Within TM, HfTa₂Rh₃Zn₆ (Cmm2, orthorhombic) (remark: doubtful: it includes the strain energy of another functional's geometry) is found to have an energy of mixing from TaRhZn2 and HfRhZn2 in the P4mm structure of 5.558 meV/atom.